- SnGa<sub>2</sub>BaO<sub>6</sub> (R32, rhombohedral): GGA-PBEsol ΔH<sub>f</sub> -1.9 eV/atom
- Al3B3N5P (Amm2): PET-OMAD-S (machine-learned potential) ΔH<sub>f</sub> -0.4 eV/atom